Simulation summary

SrPbHfTiO6 in No. 82
functional: r2SCAN meta-GGA
remark: doubtful
mean electron mass: 0.88 electron masses

Ga3Al5P8 in P3m1, S substituting for P (next to 2 Al and 2 Ga), 1 in 16
functional: PBE+D3
remark: doubtful: it includes the strain energy of another functional's geometry
substitution energy: 0.25 eV

In3AlP4 in Cm
functional: GFN1-xTB (tight binding)
volume: 25.1 Å³ per atom

TiSiC2 in No. 156, aluminum dopant on a silicon site (site 1 of 2), 1 in 8
functional: DFT (PBE)
substitution energy: 1.36 eV